Calculated properties

## Zn4HgO5 in C2/m
DFT (r2SCAN) results
formation energy: -1.23 eV/atom

## GaIn3N3As in P3m1
DFT-LDA results
formation energy: -0.08 eV/atom

## SrSiF6 in R-3
PET-MAD-S 1.6 (machine-learned potential) results
remark: doubtful: it relaxed to a cell whose proportions differ from the given one's by over 8%
formation energy: -3.80 eV/atom

## BaPdO3 in P6_3mc, No. 186
MACE-MPA-0 (machine-learned potential) results
formation energy: -1.57 eV/atom

## Ga2AlP3 in Cm, No. 8
DFT (PBEsol) results
formation energy: -0.46 eV/atom

## Ta2NbWSe8 in Pmm2, No. 25
hybrid DFT (HSE06) results
remark: doubtful: it includes the strain energy of another functional's geometry
formation energy: -0.86 eV/atom

## Gd3Pd6In2Sn3 in Pmmn
PBE+U results
formation energy: -0.73 eV/atom

## WFe3 in P4/mmm, No. 123
DFT (r2SCAN) results
formation energy: 0.10 eV/atom